Relaxed structures from a DFT study of one He atom on free-standing monolayer 1H-MoSe2 with one Se vacancy in the upper face

They can include metastable forms, forms that only their symmetry keeps from distorting, and reference structures, such as a clean host or a free molecule. Many lattices were held, and may come from another functional. Learned potentials proposed many of the starting structures, and made any amorphous part.

A sheet (1 He, 27 Mo and 53 Se atoms), relaxed in r2SCAN+rVV10:
81
Lattice="14.8841 8.5933 0 -14.8841 8.5933 0 0 0 17" pbc="T T F"
Se -0.002 0.002 5.636
Se -1.67 2.844 5.748
Se 1.665 2.844 5.748
Se -11.591 8.618 5.749
Se 11.587 8.619 5.748
Se -1.629 14.324 5.748
Se 1.626 14.324 5.749
Se -4.966 2.868 5.805
Se 4.962 2.868 5.805
Se -9.926 5.732 5.797
Se -6.617 5.733 5.818
Se -3.312 5.726 5.811
Se -0.002 5.73 5.796
Se 3.308 5.726 5.811
Se 6.613 5.733 5.818
Se 9.922 5.732 5.796
Se -8.274 8.6 5.811
Se -4.963 8.595 5.826
Se -1.657 8.595 5.818
Se 1.653 8.595 5.818
Se 4.959 8.596 5.826
Se 8.271 8.601 5.811
Se -6.616 11.459 5.818
Se -3.303 11.461 5.811
Se -0.002 11.457 5.805
Se 3.299 11.461 5.812
Se 6.612 11.459 5.818
Mo -1.571 0.908 7.35
Mo 1.567 0.908 7.35
Mo -0.002 3.774 7.41
Mo -11.619 6.71 7.411
Mo 11.615 6.71 7.411
Mo -0.002 15.377 7.351
Mo -6.615 3.82 7.473
Mo -3.296 3.797 7.453
Mo 3.292 3.797 7.453
Mo 6.611 3.82 7.473
Mo -8.282 6.691 7.467
Mo -4.96 6.679 7.479
Mo -1.654 6.673 7.467
Mo 1.65 6.673 7.467
Mo 4.956 6.679 7.479
Mo 8.279 6.691 7.467
Mo -9.952 9.551 7.453
Mo -6.625 9.551 7.479
Mo -3.305 9.556 7.479
Mo -0.002 9.553 7.473
Mo 3.301 9.556 7.479
Mo 6.621 9.551 7.479
Mo 9.949 9.551 7.453
Mo -4.953 12.423 7.467
Mo -1.641 12.439 7.453
Mo 1.637 12.438 7.453
Mo 4.949 12.422 7.467
Se -1.598 2.763 9.065
Se 1.594 2.763 9.065
Se -4.945 2.856 9.121
Se 4.941 2.856 9.121
Se -6.627 5.732 9.131
Se -3.296 5.702 9.125
Se -0.002 5.676 9.1
Se 3.292 5.702 9.125
Se 6.623 5.732 9.131
Se -9.972 5.758 9.1
Se 9.968 5.758 9.1
Se -11.697 8.598 9.065
Se -8.303 8.599 9.125
Se -4.963 8.595 9.136
Se -1.652 8.586 9.131
Se 1.648 8.586 9.131
Se 4.959 8.595 9.136
Se 8.299 8.598 9.125
Se 11.693 8.598 9.065
Se -6.611 11.468 9.131
Se -3.291 11.486 9.125
Se -0.002 11.481 9.121
Se 3.287 11.486 9.125
Se 6.607 11.468 9.131
Se -1.595 14.427 9.065
Se 1.59 14.427 9.065
He -0.092 0.155 11.364

A sheet (1 He, 27 Mo and 53 Se atoms), relaxed in r2SCAN+rVV10:
81
Lattice="14.8841 8.5933 0 -14.8841 8.5933 0 0 0 17" pbc="T T F"
Se 0.001 -0.001 5.627
Se -1.667 2.842 5.74
Se 1.668 2.842 5.74
Se -11.588 8.616 5.739
Se 11.59 8.616 5.739
Se -1.627 14.321 5.74
Se 1.628 14.321 5.739
Se -4.964 2.866 5.797
Se 4.966 2.866 5.797
Se -9.923 5.729 5.787
Se -6.615 5.731 5.809
Se -3.31 5.723 5.803
Se 0.001 5.727 5.788
Se 3.311 5.723 5.803
Se 6.616 5.731 5.81
Se 9.924 5.729 5.788
Se -8.271 8.598 5.803
Se -4.961 8.593 5.817
Se -1.655 8.591 5.81
Se 1.656 8.591 5.81
Se 4.962 8.593 5.817
Se 8.273 8.598 5.803
Se -6.612 11.457 5.81
Se -3.301 11.457 5.803
Se 0.001 11.453 5.797
Se 3.302 11.457 5.803
Se 6.614 11.456 5.809
Mo -1.569 0.906 7.341
Mo 1.571 0.905 7.341
Mo 0.001 15.374 7.341
Mo -3.294 3.795 7.444
Mo 0.001 3.772 7.402
Mo 3.295 3.795 7.444
Mo -11.616 6.707 7.402
Mo 11.618 6.707 7.402
Mo -9.949 9.548 7.444
Mo 9.951 9.548 7.444
Mo -1.639 12.435 7.444
Mo 1.641 12.435 7.444
Mo -6.613 3.818 7.465
Mo 6.615 3.818 7.465
Mo -8.28 6.688 7.458
Mo -4.958 6.677 7.47
Mo -1.651 6.67 7.458
Mo 1.653 6.67 7.458
Mo 4.959 6.677 7.47
Mo 8.282 6.688 7.458
Mo -6.621 9.549 7.47
Mo 0.001 9.549 7.465
Mo 6.623 9.549 7.47
Mo -3.302 9.553 7.47
Mo 3.304 9.553 7.47
Mo -4.95 12.42 7.458
Mo 4.952 12.42 7.458
Se -1.596 2.759 9.057
Se 1.597 2.759 9.057
Se -4.943 2.854 9.112
Se 4.945 2.854 9.112
Se -6.625 5.73 9.122
Se -3.294 5.699 9.117
Se 0.001 5.674 9.092
Se 3.295 5.699 9.117
Se 6.626 5.73 9.122
Se -9.969 5.756 9.092
Se 9.971 5.756 9.092
Se -11.695 8.595 9.056
Se -8.3 8.596 9.117
Se -4.961 8.593 9.127
Se -1.649 8.583 9.122
Se 1.651 8.583 9.122
Se 4.962 8.593 9.128
Se 8.302 8.596 9.117
Se 11.696 8.596 9.057
Se -6.608 11.465 9.122
Se -3.288 11.483 9.117
Se 0.001 11.477 9.112
Se 3.29 11.483 9.117
Se 6.609 11.465 9.122
Se -1.591 14.424 9.057
Se 1.593 14.423 9.056
He -14.868 8.586 11.373

A sheet (1 He, 27 Mo and 53 Se atoms), relaxed in r2SCAN+rVV10:
81
Lattice="14.8841 8.5933 0 -14.8841 8.5933 0 0 0 17" pbc="T T F"
He -12.98 7.528 4.979
Se 0.001 -0.001 8.521
Se -1.667 2.841 8.634
Se 1.668 2.841 8.633
Se -11.588 8.616 8.633
Se 11.589 8.616 8.634
Se -1.627 14.321 8.633
Se 1.628 14.32 8.633
Se -4.965 2.866 8.691
Se 4.965 2.866 8.691
Se -9.923 5.729 8.681
Se -6.615 5.73 8.703
Se -3.31 5.723 8.697
Se 0.001 5.727 8.681
Se 3.311 5.723 8.697
Se 6.616 5.73 8.703
Se 9.924 5.729 8.681
Se -8.272 8.598 8.697
Se -4.961 8.593 8.712
Se -1.655 8.591 8.703
Se 1.656 8.591 8.703
Se 4.962 8.593 8.712
Se 8.273 8.598 8.697
Se -6.613 11.456 8.703
Se -3.301 11.457 8.697
Se 0.001 11.453 8.691
Se 3.302 11.457 8.697
Se 6.614 11.456 8.704
Mo -1.569 0.905 10.236
Mo 1.57 0.905 10.236
Mo 0.001 15.374 10.236
Mo -3.294 3.795 10.339
Mo 0 3.772 10.296
Mo 3.295 3.795 10.338
Mo -11.617 6.706 10.296
Mo 11.618 6.707 10.296
Mo -9.949 9.548 10.338
Mo 9.951 9.548 10.339
Mo -1.639 12.435 10.338
Mo 1.64 12.435 10.338
Mo -6.613 3.818 10.359
Mo 6.614 3.818 10.359
Mo -8.28 6.688 10.352
Mo -4.958 6.676 10.364
Mo -1.652 6.67 10.352
Mo 1.653 6.67 10.352
Mo 4.959 6.676 10.364
Mo 8.281 6.688 10.352
Mo -6.622 9.548 10.364
Mo 0.001 9.549 10.359
Mo 6.623 9.548 10.365
Mo -3.303 9.553 10.364
Mo 3.304 9.553 10.364
Mo -4.95 12.42 10.352
Mo 4.952 12.42 10.352
Se -1.596 2.76 11.951
Se 1.597 2.759 11.951
Se -4.943 2.854 12.007
Se 4.944 2.853 12.007
Se -6.625 5.73 12.016
Se -3.294 5.699 12.011
Se 0 5.673 11.986
Se 3.295 5.699 12.011
Se 6.626 5.73 12.016
Se -9.97 5.756 11.986
Se 9.971 5.755 11.986
Se -11.695 8.595 11.951
Se -8.3 8.596 12.011
Se -4.961 8.593 12.021
Se -1.649 8.583 12.016
Se 1.651 8.583 12.016
Se 4.962 8.592 12.021
Se 8.301 8.596 12.011
Se 11.696 8.595 11.951
Se -6.608 11.465 12.016
Se -3.288 11.483 12.011
Se 0.001 11.477 12.007
Se 3.29 11.483 12.011
Se 6.609 11.465 12.016
Se -1.592 14.423 11.95
Se 1.593 14.423 11.951
